DFT results

Measurements on Cu2NiSn3S8 (cubic, Fd-3m) find a density of 4.85 g/cm³ (calculated from X-ray cell). Calculations on copper nickel tin sulfide (Cu2NiSn3S8) [R-3m, #166] with r2SCAN+rVV10 yield a density of 4.89 g/cm³, an energy above competing phases of -40 meV/atom and a cohesive energy of 3.97 eV/atom. As measured, Hf0.5Ti0.5O2 (Pbcn) has a density of 7.21 g/cm³. With r2SCAN, we obtain for ordered Hf0.5Ti0.5O2 [Pmma, #51] a density of 6.32 g/cm³ and a cohesive energy of 7.26 eV/atom. With r2SCAN, we obtain for lithium nickel tin oxide (Li4NiSn4O12) [I212121, #24] a density of 5.22 g/cm³, an energy above competing phases of 81 meV/atom and a cohesive energy of 4.55 eV/atom. Calculations on Tl2Sr11Zn23O36 [P1] (no spin) with HSE06 yield a density of 6.30 g/cm³. Calculations on LiIrSi2O6 [C2/c, #15] with r2SCAN yield a density of 5.50 g/cm³, an energy above competing phases of 112 meV/atom and a cohesive energy of 5.79 eV/atom. Calculations on silver chromium oxide (AgCr2O4) [Fd-3m, #227] with r2SCAN yield a density of 5.82 g/cm³, an energy above competing phases of 109 meV/atom, a cohesive energy of 4.81 eV/atom and a states at Fermi level of 0.50 per eV per atom. With r2SCAN, we obtain for lutetium rhenium carbide (LuReC2) [P63/mmc, #194] a density of 13.93 g/cm³, an energy above competing phases of 96 meV/atom, a cohesive energy of 7.09 eV/atom and a states at Fermi level of 0.07 per eV per atom. Calculations on tantalum gold carbide (Ta6Au5C4) [P3m1, #156] with r2SCAN yield a density of 16.26 g/cm³, an energy above competing phases of -9 meV/atom, a cohesive energy of 6.84 eV/atom and a states at Fermi level of 0.30 per eV per atom. With r2SCAN, we obtain for intermetallic Pt6SnBi [I4/mmm, #139] a density of 16.63 g/cm³, an energy above competing phases of 28 meV/atom, a cohesive energy of 5.19 eV/atom and a states at Fermi level of 0.79 per eV per atom. Calculations on HfTi2O6 [I41/amd] with r2SCAN yield a density of 5.57 g/cm³, an energy above competing phases of 35 meV/atom and a cohesive energy of 7.09 eV/atom. With r2SCAN+rVV10, we obtain for Nb18Sb11Te31 [P3m1, #156] a density of 8.05 g/cm³, a cohesive energy of 4.33 eV/atom and a states at Fermi level of 0.111 per eV per atom. With PBEsol, we obtain for tantalum vanadium tin carbide (TaV2Sn2C2) [R-3m, #166] a density of 9.27 g/cm³, an energy above competing phases of 70 meV/atom and a states at Fermi level of 0.77 per eV per atom. In the lab, ZnF2 (P42/mnm) shows a density of 5 g/cm³ (298 K) and a cohesive energy of 3.63 eV per atom (heats of formation). Calculations on zinc fluoride (ZnF2) [I-42d, #122] with r2SCAN yield a density of 2.44 g/cm³ and a cohesive energy of 3.47 eV/atom. Calculations on Ta2Co3Si2 [R3m] with r2SCAN yield a density of 10.56 g/cm³, an energy above competing phases of 167 meV/atom, a cohesive energy of 6.05 eV/atom and a states at Fermi level of 0.22 per eV per atom. With r2SCAN, we obtain for radium tin oxide (RaSnO3) [Pm-3m, #221] a density of 8.93 g/cm³, an energy above competing phases of -29 meV/atom and a cohesive energy of 5.01 eV/atom. Calculations on PtSiS [Pca21, #29] with r2SCAN+rVV10 yield a density of 8.72 g/cm³, an energy above competing phases of -85 meV/atom and a cohesive energy of 5.51 eV/atom.